Computed values

[r²SCAN] InZn₂Y₅ (No. 140): shortest Zn–Zn distance = 2.92 Å, Y–Zn nearest-neighbor distance = 3.02 Å, Y–In nearest-neighbor distance = 3.32 Å
[r2SCAN+rVV10] WBa₅N₅ (No. 12): hole effective mass at 4 degrees from the crystallographic a direction = 0.94 mₑ, m*h,b = 2.1 mₑ, hole effective mass at 4 degrees from the direction perpendicular to the ab plane = 8.9 mₑ